Simulation summary

r²SCAN+rVV10 predicts that Pca2₁ Hf0.5Zr0.5O2 with 3.12% Mg on cation sites, compensated by vacancies on 1.56% of O sites (ε = 0% (biaxial), (111) film, Zr16Hf15MgO63 SQS supercell, uniform P reversal, spacer and polar layers trading places) has a mean anion–cation relative displacement of 0.547 Å and an effective anion charge averaged over the switching path of -1.96 e.
r²SCAN+rVV10 gives polar orthorhombic (Pca21) Hf0.25Zr0.75O2 with uncompensated vacancies on 3.12% of the O sites (stress-free, one quasi-random Zr24Hf8O62 cell, uniform polarization reversal with oxygen crossing the cation planes, through Pbcm) a mean anion–cation relative displacement of 0.693 Å and an effective anion charge averaged over the switching path of -2.03 e.
r²SCAN+rVV10 gives Pca2₁ Hf0.5Zr0.5O2 with 6.25% Ge on the cation sites (uniform cation-plane-crossing switching path through Pbcm (oxygen crosses), (111) film, ε_biax = -2%, one quasirandom Hf15Zr15Ge2O64 cell) a mean anion–cation relative displacement of 0.744 Å and an effective anion charge averaged over the switching path of -2.04 e.
r²SCAN+rVV10 predicts that Sc,Ta-codoped polar orthorhombic ZrO2 (Pca2₁) with 3.12% Sc and 3.12% Ta on the cation sites (zero stress, one Zr30ScTaO64 SQS supercell, coherent switching, oxygen moving across the cation planes, Pbcm pathway) has a mean anion–cation relative displacement of 0.696 Å and an effective anion charge averaged over the switching path of -2.02 e.
r²SCAN+rVV10 gives wurtzite ZnO alloyed with Ca at 4.17% of the cation sites (fully relaxed, one Zn46Ca2O48 SQS, uniform switching through the layered hexagonal (P6_3/mmc) structure) a mean anion–cation relative displacement of 1.239 Å and an effective anion charge averaged over the switching path of -2.00 e.
r²SCAN+rVV10 gives Pca21-phase Hf0.5Zr0.5O2 doped with 6.25% Al and 3.12% Ce (cation-site basis) and containing 1.56% compensating O vacancies (O-site basis) (zero stress, one Zr15Hf14Al2CeO63 SQS supercell, coherent switching path through the t-phase) (remark: the tetragonal structure is distorted) a mean anion–cation relative displacement of 0.497 Å and an effective anion charge averaged over the switching path of -1.94 e.
r²SCAN+rVV10 gives Pca2₁ Hf0.5Zr0.5O2 with 6.25% Yb on cation sites, compensated by vacancies on 1.56% of O sites (zero stress, one Hf15Zr15Yb2O63 SQS supercell, coherent switching path through the t-phase) a mean anion–cation relative displacement of 0.539 Å and an effective anion charge averaged over the switching path of -1.96 e.
r²SCAN+rVV10 predicts that La,Nb-codoped polar orthorhombic ZrO2 (Pca2₁) with 3.12% La and 3.12% Nb on the cation sites (zero stress, one Zr30LaNbO64 SQS supercell, coherent switching path through the t-phase) has a mean anion–cation relative displacement of 0.569 Å and an effective anion charge averaged over the switching path of -1.97 e.